Simulation summary

r2SCAN gives an O atom (bonded to 1 In, 1 Ga and 1 Zn; 2.90 Å from the defect) at an O vacancy (charge 0; the missing O was bonded to 1 In and 2 Ga; nearest metals Ga at 1.5 Å, Ga at 1.6 Å, In at 2.3 Å, Zn at 3.1 Å and Ga at 3.4 Å) in amorphous In-Ga-Zn oxide (In:Ga:Zn = 1:1:2) (remark: such values missed their lab check; a learned potential made the glass) a quadrupole coupling C_Q of ¹⁷O of 4.99 MHz and a field-gradient asymmetry η of 0.83.

transition-state theory on optB88-vdW//r2SCAN+rVV10 gives (cyclopentadienyl)tris(dimethylamido)hafnium adsorbed on a full inhibitor layer of 1,2,4-triazole (bound by triazole + NH2* → C2H2N3* + NH3; 3.4 per nm²), less one molecule per cell, on a-Si3N4 with an areal density of 4.3 per nm² for NH2 and 4.3 per nm² for NH (1.16 nm² cell) (remark: not checked against measurements; one patch of a glass that a learned potential made; the slab has a lower form; with estimated vibrations) a Arrhenius activation energy of molecular desorption (250 °C) of 1.31 eV, a log10 of the rate constant of molecular desorption in s⁻¹ (150 °C) of 3.5, a log10 of the rate constant of molecular desorption in s⁻¹ (250 °C) of 6.5 and a log10 of the rate constant of molecular desorption in s⁻¹ (350 °C) of 8.5.

PBEsol ΔSCF on r2SCAN+rVV10 geometries gives an F atom (in C4F6; bonded to C; F-C 1.38 Å; one of 3 alike) of reacted hexafluorobutadiene (turned into C5H3F6 (with CH3 from the slab, on Si)) on α-cristobalite SiO2(101) with 2.4 OSiMe3 and 2.4 OH per nm² (coverage 0.61 per nm²) (remark: its lab check passed, but had no case like this; one of several forms of this termination; other products may be lower) a core-level F 1s binding energy (from the vacuum level of the adsorbate-free surface, calibrated to one measured line) of 691.62 eV.

r2SCAN+rVV10 predicts that the reaction Si-H + H2 → Si-H + H2 of one molecule with one Si-H bond in hydrogenated silicon nitride glass (SiN:H, H atomic fraction 20%) represented by Si44N62H26 (lowest found in a search over such bonds) (remark: this method missed its lab check on reaction energies; the glass is a bond-switching model; an exchange, so it measures only a rearrangement of the glass) has a reaction energy (from the free gas and the empty glass, with the by-product removed to the gas, negative if favourable) of 0.00 eV.